[r²SCAN] HfTaTi2O8 (C2/m): DOS within ~0.4 eV of EF = 0.241 states/eV per atom, spin polarization near the Fermi level = 80.03 %, largest local spin magnetic moment μ_spin = 0.431 μB
[PET-MAD-S 1.6 (machine-learned potential)] ordered InP0.2As0.8 (#160): bulk modulus = 57 GPa
[PBEsol] ordered Ge1.5Si1.5N4 (#166): lattice parameter a = 5.632 Å, c lattice constant = 13.88 Å
[PET-OMAD-S (machine-learned potential)] In3Al2GaP3As3 (#8): ΔHf = -0.3 eV atom⁻¹
[mBJ] Mg3ZnSiGeO8 (P3m1): average electron effective mass = 0.48 m_0
[r2SCAN+rVV10] LaMnAs (P4/nmm), (100) surface, 6.0 Å film: DOS within ~0.2 eV of EF = 0.727 states/eV per atom, spin polarization near the Fermi level = -25.11 %, largest local spin magnetic moment μ_spin = 2.718 μB
[PBEsol] Hf2ZrMoPb2 (Immm), (001) surface, 7.6 Å film: vacuum work function = 4.1 eV
[PET-OMAD-S (machine-learned potential)] (0001)-oriented hexagonal rubidium antimonide surface (#194), 16.7 Å thick film: γ_surf = 0.2 J/m²
[r²SCAN] molybdenum (Mo): DOS within ~0.2 eV of EF = 0.562 states/eV per atom, mean Fermi speed = 8.408 10⁵ m/s
[PBEsol] Ti2MoNi (Fm-3m), neutral Ti-on-Mo antisite, 32-atom cell: DOS within ~0.4 eV of EF = 0.784 states/eV per atom
[PBE] (100)-oriented TiNb2Al9 surface (#12), 20.4 Å thick film: vacuum work function = 4.4 eV
[PBEsol] Sn2SiGe3 (#156), neutral Ge self-interstitial (Ge_i), 24-atom host supercell: DOS within ~0.4 eV of EF = 0.188 states/eV per atom